Calculations on the (11-20) surface of titanium dioxide [#180] (9.5-Å-thick slab) with DFT-r2SCAN yield an IP of 7.56 eV. Experiment gives TiO2 (phase not stated) an ionisation energy of 7.3 eV. With r2SCAN+rVV10, we obtain for the (110) surface of zinc-blende indium antimonide [#216] (11.7-Å-thick slab) an IP of 4.77 eV. When the (110) surface of InSb (F-43m) is measured, the ionisation energy is 4.84 eV (single crystal, (110) face, 1x1 surface). Calculations on the (110) surface of TiCoBi [#216] (6.3-Å-thick slab) with DFT-PBEsol yield an IP of 4.18 eV. Calculations on the (010) surface of YInScAlN4 [Cm] (7.0 Å film) with DFT-PBE yield an IP of 4.20 eV. With r2SCAN+D3(BJ), we obtain for a freestanding sheet of W2Mo2S5Se3 [#8] (2 layers thick) (remark: doubtful) an IP of 5.18 eV. Calculations on the (10-10) surface of MgSn2Br6 [#162] (18.2-Å-thick slab) with DFT (LDA) yield an IP of 5.95 eV. Calculations on the (100) surface of PVO4 [#82] (7.9-Å-thick slab) with WC yield an IP of 6.67 eV. Calculations on the (110) surface of NaH [Fm-3m] (8.5 Å film) with PBE0@PBE yield an IP of 5.15 eV.